Calculated properties

| Compound | Case | Method | Remark | Electron energy at the peak of the ionisation cross section [eV] |
|---|---|---|---|---|
| gaseous PbH3 | name: lead trihydride | binary-encounter-Bethe (BEB) theory on G0W0 levels//ωB97X-D3(BJ) | not checked against measurements; too low, as an outer core shell is left out | 50 |
| gaseous Ga(OiPr) | name: isopropoxogallium | binary-encounter-Bethe (BEB) theory on G0W0 levels//ωB97X-D3(BJ) | not checked against measurements | 77 |
| gaseous InBr3 | name: indium tribromide | binary-encounter-Bethe (BEB) theory on G0W0 levels//ωB97X-D3(BJ) | not checked against measurements | 64 |
| gaseous SiF2(SH) | name: difluoro(sulfanyl)silicon | binary-encounter-Bethe (BEB) theory on G0W0 levels//ωB97X-D3(BJ) | not checked against measurements | 82 |
| gaseous Ge(OAc)2 | name: bis(acetato)germanium | binary-encounter-Bethe (BEB) theory on G0W0 levels//ωB97X-D3(BJ) | not checked against measurements | 84 |
| gaseous BiPh | name: phenylbismuth | binary-encounter-Bethe (BEB) theory on G0W0 levels//ωB97X-D3(BJ) | not checked against measurements | 63 |
| gaseous Sn(hmds)(OH) | name: (bis(trimethylsilyl)amido)(hydroxo)tin | binary-encounter-Bethe (BEB) theory on G0W0 levels//ωB97X-D3(BJ) | not checked against measurements | 68 |
| gaseous SbPhCl2 | name: dichloro(phenyl)antimony | binary-encounter-Bethe (BEB) theory on G0W0 levels//ωB97X-D3(BJ) | not checked against measurements | 68 |
| gaseous CHFCl | name: chlorofluoromethyl radical | binary-encounter-Bethe (BEB) theory on G0W0 levels//ωB97X-D3(BJ) | not checked against measurements | 84 |
| gaseous P(CF3) | name: (trifluoromethyl)phosphorus | binary-encounter-Bethe (BEB) theory on G0W0 levels//ωB97X-D3(BJ) | not checked against measurements | 95 |
| gaseous Sn(O)Me | name: methyloxotin | binary-encounter-Bethe (BEB) theory on G0W0 levels//ωB97X-D3(BJ) | not checked against measurements | 68 |
| gaseous Si(OH) | name: hydroxosilicon | binary-encounter-Bethe (BEB) theory on G0W0 levels//ωB97X-D3(BJ) | not checked against measurements | 63 |
| gaseous GaCl2(NiPr2) | name: dichloro(diisopropylamido)gallium | binary-encounter-Bethe (BEB) theory on G0W0 levels//ωB97X-D3(BJ) | not checked against measurements | 74 |
| gaseous SiMe2(NHSiMe3) | name: dimethyl(trimethylsilylamido)silicon | binary-encounter-Bethe (BEB) theory on G0W0 levels//ωB97X-D3(BJ) | not checked against measurements | 68 |
| gaseous GeCl3(StBu) | name: (tert-butanethiolato)trichlorogermane | binary-encounter-Bethe (BEB) theory on G0W0 levels//ωB97X-D3(BJ) | not checked against measurements | 68 |
| gaseous ZnF | name: zinc monofluoride | binary-encounter-Bethe (BEB) theory on G0W0 levels//ωB97X-D3(BJ) | not checked against measurements | 109 |
| gaseous Bi(OtBu) | name: (tert-butoxo)bismuth | binary-encounter-Bethe (BEB) theory on G0W0 levels//ωB97X-D3(BJ) | not checked against measurements | 68 |
| gaseous Sn(dmae)2 | name: bis(2-dimethylaminoethoxo)tin | binary-encounter-Bethe (BEB) theory on Hartree-Fock orbitals with an ωB97M-V threshold | not checked against measurements | 77 |
| gaseous Se(NMe2) | name: (dimethylamido)selenium | binary-encounter-Bethe (BEB) theory on G0W0 levels//ωB97X-D3(BJ) | not checked against measurements | 66 |
| gaseous ZnMe(SiMe3) | name: methyl(trimethylsilyl)zinc | binary-encounter-Bethe (BEB) theory on G0W0 levels//ωB97X-D3(BJ) | not checked against measurements | 70 |
| gaseous P(iPr)Cl2 | name: dichloro(isopropyl)phosphine | binary-encounter-Bethe (BEB) theory on G0W0 levels//ωB97X-D3(BJ) | not checked against measurements | 69 |
| gaseous GeF3 | name: trifluorogermyl radical | binary-encounter-Bethe (BEB) theory on G0W0 levels//ωB97X-D3(BJ) | not checked against measurements | 106 |
| gaseous GeMe(NH2) | name: amido(methyl)germanium | binary-encounter-Bethe (BEB) theory on G0W0 levels//ωB97X-D3(BJ) | not checked against measurements | 64 |
| gaseous HCN | name: hydrogen cyanide | binary-encounter-Bethe (BEB) theory on G0W0 levels//ωB97X-D3(BJ) | not checked against measurements | 84 |